First-principles data

polar orthorhombic (Pca21) Hf0.5Zr0.5O2 with Al on 6.25% of the cation sites and H on 3.12% of the anion sites, stress-free, one quasi-random Hf15Zr15Al2O62H2 cell
functional: HSE06
remark: not checked against measurements
Hill bulk modulus: 201 GPa
Hill shear modulus: 100 GPa

amorphous InGaO_x (In/Ga = 2/1), In atom (bonded to 5 O; 3.82 Å from the defect) at interstitial H (charge +1; as a hydroxyl; nearest metals Ga at 2.4 Å, In at 2.6 Å, Ga at 2.9 Å, In at 2.9 Å and In at 3.1 Å)
functional: HSE06 on r2SCAN geometries
remark: such values missed their lab check, which had only other elements; a learned potential made the glass
quadrupole coupling C_Q of ¹¹⁵In: 177 MHz